Compound, Case, Method, Remark, Carbon-13 contact hyperfine coupling [MHz], Dipolar ¹³C hyperfine coupling constant T (A∥ = a_iso + 2T) [MHz], Voronoi spin population of the atom [electrons], N_s↑ − N_s↓ in the atom's PAW sphere [electrons], p contribution to the site's PAW-sphere spin magnetisation [electrons]
3C-silicon carbide, "point defect F_C, 3C polytype, charge +2, spin 1/2, about C3v symmetry, nucleus: C with 4 Si at 1.87 to 1.89 Å, 4.53 Å from the atom with the most spin, mean of 3 alike", hybrid DFT (HSE06), probably depends on the cell's size, 16.3, 0.23, 0.005, 0.002, 0.001